Computed values

Compound  Case  Functional  Remark  Solute segregation energy with respect to the most stable solute site in bulk Mo (negative for attraction) [eV]
carbon interstitial in the asymmetric 61.9° (1 -5 5)/(-7 -1 1) coincidence boundary (Σ17) of bcc molybdenum  site ranked 20 of 64 from the most stable by a learned potential, 0.71 solute atoms per nm²  DFT (PBEsol)  not checked against measurements  -1.43